Relaxed structures from a DFT study of a Ge dangling bond (backed by two Si and one Ge) near the interface of SiO2 on relaxed Si0.25Ge0.75(001)

They can include metastable forms and reference structures, such as a clean host or a free molecule. Learned potentials proposed many of the starting structures, and made any amorphous part.

A reaction's end (Ge70H4O72Si66, charge +1, net moment 1 μB), relaxed in r2SCAN:
212
Lattice="11.2212 0 0 0 11.2212 0 0.0683 0.5976 30.4881" pbc="T T T"
O 10.612 5.55 0.115
O 11.155 0.322 0.356
O 3.591 11.135 0.445
Ge 6.694 1.182 0.494
Ge 1.693 7.432 0.473
O 5.388 9.31 0.459
Si 4.81 4.822 0.71
Si 6.692 6.387 0.716
Si 0.986 1.492 0.814
Si 10.098 10.38 0.826
Si 9.651 4.495 0.89
Si 5.903 8.379 1.708
Si 2.78 0.388 1.819
Ge 5.692 2.943 1.921
Ge 2.924 5.823 1.861
Ge 8.361 0.198 2.026
Ge 0.122 8.651 1.95
Ge 11.066 3.041 2.108
Ge 8.328 5.763 2.313
Ge 4.197 1.614 3.322
Ge 1.476 4.414 3.319
Ge 4.319 7.271 3.272
Ge 7.068 9.828 3.313
Ge 1.603 10.032 3.305
Ge 9.884 7.28 3.407
Ge 9.728 1.601 3.513
Ge 7.035 4.201 3.577
Ge 0.06 0.143 4.734
Ge 5.61 0.093 4.675
Si 2.851 3.018 4.743
Si 2.941 8.631 4.73
Ge 0.052 5.793 4.762
Ge 5.591 5.755 4.775
Si 8.502 8.622 4.81
Si 8.46 2.951 4.979
Ge 1.46 1.604 6.116
Ge 1.499 7.232 6.102
Ge 7.086 7.176 6.125
Si 4.255 9.981 6.142
Ge 7.019 1.497 6.173
Si 4.199 4.374 6.158
Si 9.885 4.39 6.189
Si 9.88 9.989 6.156
Ge 2.872 0.168 7.524
Ge 5.614 2.97 7.532
Ge 2.844 5.785 7.543
Ge 0.06 8.604 7.536
Ge 5.661 8.603 7.52
Ge 0.054 2.991 7.553
Ge 8.483 5.775 7.558
Ge 8.488 11.357 7.561
Ge 4.231 1.588 8.987
Ge 9.864 1.585 8.976
Ge 7.076 4.342 8.963
Ge 1.464 4.371 8.981
Ge 4.249 7.207 8.953
Ge 9.866 7.205 8.975
Ge 1.481 9.985 8.976
Ge 7.081 9.962 8.976
Si 2.874 3.009 10.37
Si 8.494 2.981 10.365
Ge 11.236 5.744 10.379
Ge 5.635 5.762 10.351
Si 2.884 8.598 10.366
Si 8.477 8.601 10.356
Ge 0.052 11.384 10.392
Ge 5.667 11.39 10.378
Si 4.241 4.37 11.743
Ge 1.478 7.163 11.724
Ge 7.081 7.189 11.716
Si 4.264 9.978 11.727
Si 9.839 9.968 11.718
Ge 1.486 1.634 11.765
Ge 7.109 1.608 11.77
Si 9.843 4.338 11.763
Ge 5.686 3.064 13.143
Ge 8.438 5.729 13.122
Ge 11.197 8.524 13.06
Ge 5.66 8.599 13.12
Ge 2.939 11.419 13.114
Ge 0.043 3.019 13.201
Ge 2.841 5.716 13.167
Ge 8.524 11.381 13.156
Ge 1.381 10 14.358
Ge 4.263 7.144 14.532
Ge 9.841 7.094 14.539
Ge 7.125 9.938 14.548
Ge 4.348 1.628 14.573
Ge 9.867 1.611 14.624
Ge 1.482 4.343 14.713
Ge 7.024 4.465 14.67
Si 2.974 8.8 15.63
Si 8.506 8.529 15.912
Ge 0.119 11.361 15.95
Si 8.455 3.035 15.976
Ge 5.855 11.434 15.964
Si 2.895 2.883 16.057
Ge 11.211 5.767 16.113
Ge 5.596 5.91 16.147
H 2.066 7.999 16.778
Ge 3.89 10.459 17.004
Si 2.069 0.863 17.131
Si 10.262 9.571 17.098
Si 7.242 1.611 17.359
Si 4.26 4.316 17.396
Si 7.07 7.396 17.424
Si 0.58 7.75 17.365
Ge 9.902 4.195 17.512
H 10.937 3.161 17.976
O 8.432 0.959 18.31
O 7.769 6.295 18.386
O 6.488 8.56 18.432
O 3.287 5.12 18.495
Si 5.524 2.668 18.56
O 9.856 9.976 18.639
O 1.871 0.768 18.784
O 4.356 1.569 18.933
O 0.874 7.715 18.973
Si 8.856 5.476 19.252
Si 8.982 11.113 19.4
Si 2.932 1.577 19.712
O 0.892 5.221 19.674
O 2.29 3.042 19.776
Si 2.387 4.628 19.759
O 9.905 6.544 19.889
Si 6.621 9.171 19.934
O 6.117 3.144 19.986
O 7.662 10.405 20.022
Si 0.281 6.666 20.068
O 5.152 9.678 20.43
O 9.947 0.622 20.489
O 8.1 4.761 20.489
Si 6.656 4.25 21.017
O 7.122 8.022 20.978
O 5.571 5.448 21.052
O 3.189 1.027 21.188
O 2.99 5.085 21.172
O 3.913 7.506 21.243
O 0.679 7.144 21.539
Si 4.201 5.986 21.713
Si 4.376 8.991 21.695
Si 10.549 11.472 21.964
O 3.093 9.842 22.161
O 10.079 9.943 22.172
O 0.941 11.496 22.177
O 6.827 3.509 22.422
Si 2.547 11.362 22.374
Si 6.912 8.006 22.594
O 5.499 8.786 22.873
O 9.875 1.229 23.049
Si 0.49 6.898 23.126
O 6.897 6.496 23.156
O 4.204 5.863 23.32
O 11.024 5.466 23.4
O 8.111 8.728 23.351
Si 9.643 9.15 23.502
O 10.698 7.975 23.744
O 3.094 0.641 23.809
Si 6.548 3.066 23.946
O 1.91 7.017 23.863
O 5.162 2.259 24.08
O 7.689 2.011 24.379
Si 9.3 1.95 24.378
O 9.828 3.452 24.369
Si 3.205 6.317 24.517
Si 10.127 4.987 24.66
Si 7.173 5.945 24.665
O 6.556 4.447 24.815
O 8.774 5.852 24.839
O 9.661 10.083 24.782
Si 4.065 1.383 24.881
O 2.809 5.006 25.353
O 3.935 7.399 25.46
O 9.787 1.219 25.737
O 3.159 2.425 25.709
O 6.533 7.019 25.707
O 4.758 11.58 25.943
O 10.981 5.136 26.015
Si 10.216 10.909 26.014
O 0.611 10.792 26.122
Si 3.217 3.868 26.415
Si 5.197 7.602 26.454
O 5.224 9.165 26.889
O 4.662 4.169 27.07
Si 4.51 10.593 27.22
O 9.575 10.277 27.36
O 2.903 10.444 27.381
Si 1.42 11.035 27.512
O 2.186 3.858 27.633
Si 10.742 5.087 27.603
O 1.321 1.386 27.832
O 5.017 6.7 27.787
O 9.238 5.599 27.944
O 10.946 3.571 28.18
Si 5.248 5.149 28.209
O 6.813 4.754 28.328
O 0.593 6.112 28.269
Si 1.182 2.878 28.406
Si 10.296 9.749 28.706
O 0.635 10.225 28.677
O 5.046 11.185 28.651
O 10.336 8.153 28.902
Si 8.079 5.437 29.055
Si 0.194 7.085 29.506
O 4.532 4.955 29.648
H 7.455 2.329 29.743
O 7.541 6.838 29.723
O 9.493 10.401 29.942
O 1.585 2.856 29.964
O 8.68 4.487 30.245
Si 5.113 11.352 30.284
H 2.768 9.052 30.439

A reaction's end (Ge70H4O72Si66, charge +1, net moment 1 μB), relaxed in r2SCAN:
212
Lattice="11.2212 0 0 0 11.2212 0 0.0683 0.5976 30.4881" pbc="T T T"
O 10.603 5.555 0.126
O 11.145 0.321 0.356
O 3.582 11.129 0.444
Ge 6.685 1.176 0.502
Ge 1.688 7.429 0.487
O 5.376 9.303 0.468
Si 4.805 4.82 0.704
Si 6.688 6.381 0.717
Si 0.976 1.493 0.811
Si 10.093 10.377 0.829
Si 9.645 4.49 0.893
Si 5.89 8.368 1.714
Si 2.766 0.382 1.816
Ge 5.677 2.938 1.921
Ge 2.916 5.812 1.864
Ge 8.35 0.188 2.031
Ge 0.11 8.646 1.957
Ge 11.053 3.033 2.113
Ge 8.315 5.75 2.317
Ge 4.18 1.607 3.321
Ge 1.463 4.405 3.322
Ge 4.305 7.259 3.279
Ge 7.054 9.818 3.316
Ge 1.588 10.027 3.31
Ge 9.867 7.272 3.41
Ge 9.713 1.593 3.518
Ge 7.017 4.192 3.581
Ge 0.04 0.131 4.74
Si 2.831 3.004 4.746
Si 2.919 8.618 4.734
Ge 5.588 11.301 4.674
Ge 5.571 5.741 4.782
Ge 0.032 5.781 4.763
Si 8.482 8.609 4.814
Si 8.439 2.938 4.982
Ge 1.438 1.593 6.121
Ge 1.473 7.218 6.107
Ge 7.065 7.164 6.13
Si 4.233 9.969 6.144
Ge 6.995 1.48 6.172
Si 4.176 4.359 6.162
Si 9.864 4.379 6.191
Si 9.857 9.975 6.16
Ge 2.844 0.15 7.528
Ge 5.586 2.947 7.533
Ge 2.816 5.767 7.546
Ge 0.027 8.585 7.543
Ge 5.634 8.587 7.524
Ge 0.03 2.98 7.556
Ge 8.459 5.761 7.562
Ge 8.457 11.338 7.562
Ge 4.199 1.57 8.992
Ge 9.833 1.571 8.969
Ge 7.048 4.321 8.956
Ge 1.437 4.356 8.992
Ge 4.218 7.191 8.953
Ge 9.831 7.189 8.99
Ge 7.053 9.944 8.983
Ge 1.45 9.963 8.977
Ge 5.6 5.733 10.337
Si 2.841 2.986 10.38
Si 8.466 2.967 10.362
Ge 11.21 5.732 10.39
Si 2.847 8.573 10.371
Si 8.433 8.579 10.377
Ge 5.63 11.364 10.381
Ge 11.232 11.362 10.379
Si 4.208 4.361 11.745
Ge 1.446 7.147 11.746
Ge 7.023 7.149 11.723
Si 4.228 9.95 11.731
Si 9.811 9.952 11.721
Ge 1.438 1.602 11.757
Ge 7.073 1.591 11.758
Si 9.815 4.321 11.764
Ge 5.669 3.062 13.132
Ge 8.417 5.72 13.123
Ge 5.561 8.519 13.136
Ge 11.178 8.533 13.08
Ge 2.866 11.365 13.105
Ge 8.487 11.374 13.145
Ge 11.237 2.998 13.197
Ge 2.815 5.694 13.188
Ge 1.386 9.957 14.432
Ge 4.255 1.66 14.509
Ge 9.824 7.085 14.537
Ge 7.125 9.842 14.479
Ge 9.848 1.582 14.615
Ge 4.131 7.153 14.627
Ge 1.433 4.332 14.722
Ge 6.992 4.468 14.669
Ge 5.464 11.113 15.669
Si 8.478 3.058 15.938
Si 2.609 8.512 15.914
Si 8.502 8.514 15.932
Ge 0.063 11.34 15.963
Si 2.855 2.865 16.071
Ge 11.224 5.813 16.118
Ge 5.568 5.911 16.144
H 6.629 0.54 16.806
Ge 3.665 10.296 17.034
Si 2.003 0.852 17.149
Si 10.288 9.515 17.121
Si 0.784 7.809 17.27
Si 4.259 4.302 17.385
Si 7.053 7.391 17.43
Si 7.394 1.747 17.501
Ge 9.921 4.22 17.486
H 10.931 3.16 17.948
O 8.566 1.064 18.407
O 7.746 6.285 18.389
O 6.5 8.575 18.436
O 3.305 5.125 18.482
Si 5.521 2.676 18.59
O 9.877 9.97 18.652
O 1.863 0.789 18.81
O 4.39 1.535 18.931
O 1.002 7.691 18.911
Si 8.877 5.496 19.228
Si 9.054 11.121 19.436
Si 2.961 1.572 19.716
O 0.908 5.207 19.66
O 2.359 3.052 19.78
Si 2.411 4.639 19.752
O 9.945 6.582 19.798
Si 6.654 9.199 19.932
O 6.12 3.172 20.003
Si 0.327 6.686 19.994
O 7.687 10.446 19.996
O 5.19 9.706 20.44
O 10.022 0.615 20.523
O 8.137 4.78 20.482
Si 6.691 4.281 21.021
O 5.606 5.477 21.045
O 7.17 8.058 20.977
O 3.218 1.028 21.194
O 3.015 5.118 21.157
O 3.954 7.527 21.243
O 0.679 7.148 21.49
Si 4.232 6.004 21.706
Si 4.415 9.008 21.7
Si 10.599 11.472 22.004
O 3.131 9.848 22.173
O 10.118 9.946 22.19
O 0.985 11.5 22.224
O 6.861 3.536 22.424
Si 2.591 11.367 22.391
Si 6.949 8.023 22.592
O 5.539 8.802 22.876
O 9.911 1.234 23.074
O 6.927 6.508 23.144
Si 0.516 6.893 23.079
O 4.237 5.86 23.312
O 11.053 5.462 23.38
O 8.146 8.733 23.361
Si 9.681 9.143 23.511
O 10.733 7.962 23.729
O 3.147 0.645 23.82
O 1.943 7.012 23.809
Si 6.579 3.088 23.948
O 5.196 2.28 24.089
O 7.72 2.033 24.378
Si 9.33 1.963 24.395
O 9.869 3.461 24.397
Si 3.224 6.32 24.497
Si 10.16 5.004 24.652
Si 7.202 5.963 24.657
O 6.585 4.467 24.817
O 8.803 5.867 24.822
O 9.7 10.071 24.793
Si 4.102 1.402 24.892
O 2.816 5.018 25.343
O 3.951 7.404 25.442
O 3.176 2.439 25.704
O 6.554 7.038 25.694
O 9.796 1.217 25.753
O 11.004 5.177 26.011
Si 10.236 10.909 26.024
O 4.788 11.605 25.963
O 0.63 10.8 26.13
Si 3.224 3.883 26.408
Si 5.212 7.612 26.438
O 5.236 9.175 26.875
O 4.671 4.186 27.059
Si 4.527 10.601 27.224
O 9.591 10.276 27.365
O 2.92 10.451 27.381
Si 1.437 11.041 27.52
O 2.198 3.866 27.63
Si 10.752 5.097 27.597
O 1.341 1.391 27.839
O 5.034 6.713 27.773
O 9.246 5.604 27.941
O 10.952 3.573 28.153
Si 5.257 5.161 28.2
O 6.82 4.758 28.322
O 0.603 6.106 28.287
Si 1.189 2.887 28.4
Si 10.31 9.749 28.711
O 0.649 10.23 28.684
O 5.058 11.18 28.661
O 10.349 8.153 28.902
Si 8.086 5.439 29.051
Si 0.196 7.082 29.518
O 4.535 4.968 29.636
H 7.444 2.325 29.75
O 7.543 6.836 29.726
O 9.496 10.395 29.943
O 1.569 2.868 29.964
O 8.684 4.483 30.239
Si 5.109 11.346 30.294
H 2.763 9.05 30.455

A reaction's end (Ge70H4O72Si66, charge +1, net moment 1 μB), relaxed in r2SCAN:
212
Lattice="11.2212 0 0 0 11.2212 0 0.0683 0.5976 30.4881" pbc="T T T"
O 10.594 5.566 0.104
O 11.146 0.323 0.359
O 3.584 11.126 0.437
Ge 6.682 1.172 0.486
Ge 1.679 7.427 0.458
O 5.381 9.3 0.454
Si 4.803 4.819 0.697
Si 6.694 6.379 0.709
Si 0.98 1.494 0.803
Si 10.09 10.376 0.813
Si 9.648 4.494 0.872
Si 5.893 8.372 1.706
Si 2.773 0.377 1.811
Ge 5.678 2.936 1.918
Ge 2.911 5.818 1.854
Ge 0.11 8.642 1.947
Ge 8.348 0.193 2.024
Ge 11.056 3.042 2.106
Ge 8.323 5.75 2.311
Ge 4.183 1.609 3.317
Ge 1.465 4.412 3.316
Ge 4.3 7.266 3.267
Ge 7.058 9.822 3.31
Ge 1.585 10.027 3.298
Ge 9.869 7.273 3.403
Ge 9.713 1.601 3.505
Ge 7.021 4.195 3.571
Ge 0.045 0.138 4.742
Si 2.92 8.623 4.739
Ge 5.596 11.309 4.686
Si 2.837 3.011 4.75
Ge 0.037 5.788 4.773
Ge 5.573 5.756 4.782
Si 8.483 8.613 4.82
Si 8.439 2.944 4.988
Ge 1.445 1.599 6.122
Ge 1.481 7.225 6.113
Ge 7.069 7.169 6.134
Si 4.236 9.974 6.145
Ge 7.002 1.488 6.182
Si 4.185 4.367 6.16
Si 9.866 4.383 6.191
Si 9.864 9.981 6.159
Ge 2.853 0.158 7.546
Ge 5.639 8.594 7.543
Ge 0.036 2.984 7.571
Ge 5.593 2.963 7.557
Ge 2.83 5.775 7.566
Ge 8.463 5.767 7.581
Ge 0.035 8.596 7.563
Ge 8.47 11.342 7.584
Ge 4.209 1.578 9.008
Ge 9.846 1.577 8.988
Ge 7.055 4.335 8.98
Ge 1.445 4.362 9
Ge 4.229 7.198 8.973
Ge 9.838 7.198 9
Ge 1.46 9.975 8.995
Ge 7.057 9.953 8.996
Si 2.848 2.995 10.407
Si 8.473 2.969 10.389
Ge 11.222 5.742 10.411
Ge 5.616 5.754 10.386
Si 2.861 8.586 10.399
Si 8.439 8.587 10.401
Ge 0.03 11.377 10.421
Ge 5.643 11.378 10.413
Si 9.811 9.962 11.741
Ge 1.466 1.611 11.8
Ge 7.087 1.6 11.793
Si 9.825 4.329 11.779
Si 4.216 4.367 11.771
Ge 1.457 7.156 11.76
Ge 7.034 7.182 11.773
Si 4.242 9.961 11.759
Ge 11.184 8.544 13.097
Ge 11.245 3.009 13.227
Ge 5.661 3.055 13.172
Ge 2.829 5.715 13.215
Ge 8.427 5.723 13.153
Ge 5.59 8.572 13.199
Ge 2.911 11.387 13.161
Ge 8.489 11.366 13.193
Ge 1.395 9.958 14.423
Ge 4.343 1.606 14.586
Ge 9.846 1.6 14.643
Ge 9.838 7.087 14.559
Ge 4.143 7.186 14.642
Ge 7.09 9.92 14.584
Ge 1.45 4.341 14.737
Ge 7.003 4.463 14.691
Si 8.511 8.525 15.937
Si 2.668 8.597 15.923
Si 8.434 3.024 15.995
Ge 0.088 11.344 15.961
Ge 5.761 11.367 16.005
Si 2.889 2.872 16.055
Ge 11.242 5.816 16.146
Ge 5.568 5.921 16.152
Ge 3.776 10.369 17.038
Si 2.047 0.858 17.134
Si 10.312 9.509 17.116
Si 7.222 1.552 17.345
Si 0.84 7.837 17.262
Si 4.27 4.3 17.395
Si 7.062 7.391 17.438
Ge 9.907 4.207 17.504
H 10.929 3.161 17.972
O 8.435 0.899 18.271
O 7.742 6.271 18.391
O 3.301 5.09 18.504
O 6.495 8.555 18.46
H 3.981 10.01 18.505
Si 5.557 2.669 18.555
O 9.891 9.932 18.652
O 1.868 0.801 18.79
O 1.037 7.715 18.907
O 4.371 1.611 18.98
Si 8.888 5.513 19.241
Si 9.013 11.085 19.378
Si 2.933 1.592 19.727
O 0.896 5.232 19.656
O 2.278 3.048 19.836
Si 2.385 4.632 19.766
O 9.952 6.628 19.767
O 6.247 3.175 19.927
Si 0.333 6.718 19.976
Si 6.656 9.168 19.959
O 7.704 10.392 20.038
O 9.977 0.622 20.456
O 8.165 4.842 20.534
O 5.21 9.696 20.494
Si 6.718 4.274 20.999
O 5.586 5.43 21.032
O 7.155 8.013 21
O 3.191 1.006 21.192
O 2.989 5.119 21.17
O 3.967 7.511 21.261
O 0.676 7.174 21.48
Si 4.229 5.98 21.705
Si 4.417 8.991 21.733
Si 10.559 11.468 21.935
O 10.047 9.953 22.149
O 3.125 9.829 22.196
O 0.948 11.455 22.181
O 6.849 3.511 22.402
Si 2.556 11.344 22.378
Si 6.939 7.991 22.611
O 5.535 8.776 22.917
O 9.9 1.242 23.017
Si 0.514 6.917 23.064
O 6.905 6.472 23.153
O 4.237 5.835 23.315
O 11.03 5.496 23.37
O 8.147 8.681 23.384
Si 9.667 9.152 23.488
O 10.76 8.01 23.72
O 3.095 0.643 23.813
O 1.942 7.005 23.797
Si 6.569 3.059 23.921
O 5.181 2.253 24.066
Si 9.323 1.962 24.341
O 9.837 3.47 24.331
O 7.711 2.002 24.353
Si 3.217 6.306 24.485
Si 10.141 5.003 24.627
Si 7.186 5.93 24.66
O 6.584 4.427 24.812
O 8.788 5.863 24.837
O 9.684 10.096 24.763
Si 4.078 1.386 24.867
O 2.799 5.008 25.336
O 3.935 7.386 25.445
O 9.821 1.241 25.706
O 3.175 2.428 25.702
O 6.535 6.998 25.705
O 4.767 11.585 25.938
O 10.989 5.133 25.993
Si 10.235 10.928 25.989
O 0.628 10.798 26.113
Si 3.217 3.875 26.396
Si 5.197 7.596 26.434
O 5.228 9.161 26.868
O 4.66 4.186 27.054
Si 4.517 10.588 27.203
O 9.587 10.307 27.341
O 2.912 10.441 27.38
Si 1.431 11.037 27.503
O 2.193 3.86 27.623
Si 10.741 5.083 27.577
O 1.334 1.386 27.834
O 5.016 6.713 27.784
O 9.238 5.595 27.93
O 10.948 3.571 28.164
Si 5.243 5.16 28.195
O 6.806 4.757 28.326
O 0.586 6.11 28.257
Si 1.186 2.882 28.391
O 5.052 11.173 28.643
Si 10.3 9.761 28.682
O 0.64 10.229 28.67
O 10.332 8.163 28.876
Si 8.078 5.436 29.039
Si 0.18 7.089 29.483
O 4.525 4.96 29.637
H 7.443 2.332 29.74
O 7.545 6.836 29.719
O 9.493 10.402 29.926
O 1.574 2.862 29.958
O 8.678 4.485 30.232
Si 5.106 11.34 30.272
H 2.759 9.05 30.438

A reaction's end (Ge70H4O72Si66, charge +1, net moment 1 μB), relaxed in r2SCAN:
212
Lattice="11.2212 0 0 0 11.2212 0 0.0683 0.5976 30.4881" pbc="T T T"
O 10.588 5.561 0.107
O 11.144 0.316 0.356
O 3.578 11.126 0.447
Ge 6.68 1.173 0.5
Ge 1.678 7.424 0.475
O 5.374 9.3 0.472
Si 4.8 4.819 0.709
Si 6.685 6.379 0.72
Si 0.975 1.488 0.808
Si 10.087 10.372 0.82
Si 9.642 4.493 0.886
Si 5.889 8.367 1.718
Si 2.764 0.38 1.819
Ge 5.675 2.936 1.923
Ge 2.91 5.815 1.863
Ge 8.348 0.186 2.027
Ge 0.105 8.642 1.951
Ge 11.055 3.035 2.105
Ge 8.316 5.748 2.318
Ge 4.18 1.604 3.325
Ge 1.463 4.405 3.323
Ge 4.302 7.26 3.28
Ge 7.055 9.818 3.319
Ge 1.585 10.024 3.308
Ge 9.868 7.27 3.412
Ge 9.714 1.594 3.511
Ge 7.018 4.19 3.582
Ge 0.039 0.132 4.736
Si 2.834 3.006 4.749
Si 2.919 8.62 4.737
Ge 5.591 11.302 4.681
Ge 5.572 5.742 4.782
Ge 0.035 5.781 4.767
Si 8.484 8.609 4.817
Si 8.442 2.938 4.982
Ge 1.439 1.592 6.121
Ge 1.477 7.219 6.113
Ge 7.066 7.164 6.132
Si 4.236 9.969 6.149
Ge 7 1.483 6.179
Si 4.181 4.361 6.166
Si 9.866 4.378 6.194
Si 9.861 9.977 6.163
Ge 2.845 0.152 7.53
Ge 5.594 2.955 7.541
Ge 0.033 8.589 7.548
Ge 5.639 8.587 7.53
Ge 0.035 2.979 7.559
Ge 2.825 5.771 7.553
Ge 8.461 5.76 7.566
Ge 8.466 11.34 7.569
Ge 4.2 1.575 8.992
Ge 9.845 1.569 8.979
Ge 7.055 4.327 8.973
Ge 1.443 4.359 8.993
Ge 4.229 7.19 8.968
Ge 9.833 7.192 8.991
Ge 7.06 9.946 8.987
Ge 1.46 9.963 8.987
Si 2.851 2.996 10.386
Si 8.477 2.963 10.368
Ge 5.614 5.743 10.366
Ge 11.214 5.735 10.389
Si 2.86 8.577 10.384
Si 8.439 8.579 10.385
Ge 0.029 11.365 10.396
Ge 5.628 11.367 10.375
Ge 1.456 7.14 11.749
Si 9.821 9.95 11.728
Si 4.243 9.955 11.744
Ge 1.465 1.605 11.772
Ge 7.065 1.595 11.751
Si 9.824 4.325 11.766
Si 4.217 4.36 11.764
Ge 7.031 7.172 11.757
Ge 8.425 5.717 13.132
Ge 11.186 8.522 13.087
Ge 8.451 11.344 13.13
Ge 2.928 11.407 13.126
Ge 0.039 3.007 13.197
Ge 5.672 3.054 13.152
Ge 2.823 5.698 13.204
Ge 5.582 8.558 13.176
Ge 1.455 9.948 14.395
Ge 4.357 1.597 14.577
Ge 9.759 1.648 14.553
Ge 9.85 7.057 14.552
Ge 4.136 7.176 14.631
Ge 7.097 9.888 14.559
Ge 1.448 4.324 14.743
Ge 6.999 4.468 14.679
Ge 11.047 11.161 15.727
Si 8.482 8.464 15.916
Si 2.663 8.572 15.936
Si 8.419 3.041 15.997
Ge 5.81 11.364 15.976
Si 2.942 2.895 16.057
Ge 5.559 5.916 16.14
Ge 11.24 5.79 16.154
H 0.768 0.85 16.795
Ge 3.884 10.279 17.046
Si 10.254 9.409 17.139
Si 2.321 0.874 17.247
Si 7.234 1.55 17.34
Si 0.838 7.804 17.274
Si 4.295 4.311 17.413
Si 7.04 7.361 17.434
Ge 9.899 4.2 17.524
H 10.916 3.147 17.992
O 8.453 0.902 18.263
O 7.729 6.259 18.401
O 6.484 8.548 18.434
O 3.302 5.077 18.515
Si 5.605 2.696 18.564
O 9.9 9.941 18.649
O 2.01 0.75 18.866
O 1.06 7.711 18.915
O 4.428 1.656 19.06
Si 8.888 5.529 19.259
Si 9.01 11.087 19.381
O 0.893 5.229 19.66
O 9.963 6.656 19.736
Si 3 1.62 19.823
Si 2.381 4.63 19.779
O 2.27 3.043 19.854
O 6.358 3.223 19.89
Si 6.633 9.167 19.932
Si 0.34 6.721 19.984
O 7.689 10.389 20.01
O 5.175 9.692 20.438
O 9.975 0.616 20.46
O 8.19 4.908 20.59
Si 6.742 4.305 21.015
O 5.575 5.425 21.029
O 7.132 8.017 20.975
O 2.985 5.121 21.179
O 3.25 1.073 21.296
O 3.959 7.513 21.258
O 0.671 7.17 21.487
Si 4.226 5.985 21.713
Si 4.405 9.002 21.706
Si 10.571 11.477 21.943
O 3.117 9.847 22.17
O 10.086 9.955 22.155
O 0.965 11.492 22.169
O 6.837 3.508 22.398
Si 2.566 11.358 22.42
Si 6.931 8.006 22.591
O 5.533 8.809 22.881
O 9.9 1.246 23.02
O 6.891 6.492 23.144
Si 0.51 6.912 23.076
O 4.233 5.844 23.32
O 8.148 8.7 23.343
O 11.031 5.489 23.374
Si 9.671 9.155 23.487
O 10.749 8.001 23.725
O 1.941 7.009 23.801
O 3.092 0.607 23.871
Si 6.56 3.06 23.923
O 5.176 2.245 24.064
O 7.708 2.009 24.349
Si 9.321 1.963 24.349
O 9.839 3.469 24.34
Si 3.214 6.312 24.496
Si 10.136 5.004 24.635
Si 7.175 5.94 24.652
O 6.57 4.437 24.798
O 8.778 5.863 24.816
O 9.671 10.094 24.763
Si 4.086 1.385 24.896
O 2.796 5.012 25.341
O 3.935 7.395 25.448
O 9.81 1.233 25.709
O 3.179 2.438 25.707
O 6.531 7.01 25.696
O 10.977 5.149 25.999
Si 10.228 10.92 25.995
O 4.791 11.602 25.967
O 0.621 10.794 26.107
Si 3.216 3.883 26.408
Si 5.197 7.603 26.442
O 5.228 9.168 26.87
O 4.66 4.196 27.057
Si 4.521 10.594 27.222
O 9.584 10.296 27.344
O 2.912 10.451 27.365
Si 1.428 11.04 27.497
O 2.188 3.863 27.629
Si 10.735 5.089 27.588
O 1.326 1.39 27.815
O 5.02 6.716 27.785
O 9.232 5.597 27.936
O 10.943 3.57 28.156
Si 5.245 5.164 28.206
O 6.806 4.758 28.327
O 0.585 6.108 28.265
Si 1.179 2.88 28.393
Si 10.301 9.757 28.689
O 0.641 10.232 28.663
O 5.047 11.168 28.662
O 10.339 8.16 28.879
Si 8.075 5.437 29.052
Si 0.182 7.086 29.498
O 4.523 4.964 29.642
H 7.439 2.323 29.748
O 7.537 6.835 29.727
O 9.493 10.4 29.928
O 1.568 2.852 29.955
O 8.675 4.481 30.239
Si 5.104 11.341 30.295
H 2.753 9.047 30.445
